Simulation summary

formula & space group & system & theory & result \\
\hline
SnHf2GeO8 & Cmmm & - & DFT-r2SCAN & ρ_calc 8.086 g/cm³; mean nearest-neighbour distance 1.974 Å; cell length a 6.636 Å; lattice constant b 6.700 Å; unit-cell parameter c 6.247 Å; mean bond length between the Sn site and its 6 nearest neighbours 2.073 Å \\
In5Ga2BN8 & P3m1 & - & DFT-r2SCAN & ρ_calc 6.464 g/cm³; mean nearest-neighbour distance 1.966 Å; cell length a 3.362 Å; unit-cell parameter c 21.95 Å; mean bond length between the B site and its 4 nearest neighbours 1.872 Å \\
HgNa & Pm-3m & at 4 GPa & DFT-r2SCAN & ρ_calc 8.578 g/cm³; mean nearest-neighbour distance 3.041 Å; closest interatomic contact involving mercury 3.041 Å \\
Y6P3As2Bi & C2/m & - & DFT-r2SCAN & ρ_calc 5.489 g/cm³; mean nearest-neighbour distance 2.851 Å; cell length a 18.00 Å; lattice constant b 4.109 Å; unit-cell parameter c 8.286 Å; interaxial angle β in the conventional cell 103.4 ° \\
CuCo3LuC & P6/mmm & - & DFT-r2SCAN & ρ_calc 10.13 g/cm³; mean nearest-neighbour distance 2.166 Å; cell length a 4.945 Å; unit-cell parameter c 6.615 Å; average Lu-site bond length (first coordination sphere) 2.964 Å \\
Mo2La2C3 & C2/m & - & DFT-r2SCAN & ρ_calc 6.882 g/cm³; mean nearest-neighbour distance 2.221 Å; cell length a 11.58 Å; lattice constant b 4.120 Å; unit-cell parameter c 5.606 Å; interaxial angle β in the conventional cell 114.2 ° \\
ThNa2Sb2 & P-3m1 & - & DFT-HSE06 & ρ_calc 5.492 g/cm³; mean nearest-neighbour distance 3.098 Å; cell length a 4.754 Å; unit-cell parameter c 8.054 Å; mean bond length between the Sb site and its 7 nearest neighbours 3.169 Å \\
HgZnSeTe & C2 & P1 order with 67% unlike pairs & DFT-HSE06 & ρ_calc 6.763 g/cm³; mean nearest-neighbour distance 2.589 Å \\
VNi3 & P63/mmc & - & DFT-r2SCAN & ρ_calc 8.652 g/cm³; mean nearest-neighbour distance 2.465 Å; cell length a 4.941 Å; unit-cell parameter c 4.122 Å; mean bond length between the V site and its 12 nearest neighbours 2.490 Å \\
NiCu4 & I4/mmm & - & DFT-r2SCAN & ρ_calc 9.283 g/cm³; mean nearest-neighbour distance 2.493 Å; cell length a 2.513 Å; unit-cell parameter c 17.73 Å; mean bond length between the Cu site and its 12 nearest neighbours 2.516 Å \\
GaPt6Ta & Amm2 & - & DFT-r2SCAN & ρ_calc 19.19 g/cm³; mean nearest-neighbour distance 2.751 Å; cell length a 7.874 Å; lattice constant b 5.591 Å; unit-cell parameter c 16.76 Å \\
AlNiLa2O6 & R-3 & spins alternating (10-10) planes & DFT-r2SCAN & ρ_calc 6.835 g/cm³; mean nearest-neighbour distance 1.995 Å \\
PtCo2TiSi4 & Pm & - & DFT-PBEsol & ρ_calc 7.314 g/cm³; mean nearest-neighbour distance 2.346 Å; cell length a 5.490 Å; lattice constant b 3.199 Å; unit-cell parameter c 6.117 Å; interaxial angle β in the conventional cell 91.11 ° \\
AgLi2Sr & Cmcm & - & DFT-r2SCAN & ρ_calc 3.290 g/cm³; mean nearest-neighbour distance 2.915 Å; cell length a 4.424 Å; lattice constant b 11.43 Å; unit-cell parameter c 8.360 Å; mean bond length between the Ag site and its 6 nearest neighbours 2.812 Å \\
AgScSeS & R3m & - & DFT-HSE06 & ρ_calc 5.265 g/cm³; mean nearest-neighbour distance 2.682 Å; cell length a 3.843 Å; unit-cell parameter c 19.52 Å; mean bond length between the Sc site and its 6 nearest neighbours 2.658 Å \\
Ag2MgCaCs2S4 & C222 & - & DFT-HSE06 & ρ_calc 3.707 g/cm³; mean nearest-neighbour distance 2.662 Å; cell length a 6.722 Å; lattice constant b 14.73 Å; unit-cell parameter c 6.099 Å; mean bond length between the Ca site and its 4 nearest neighbours 2.714 Å \\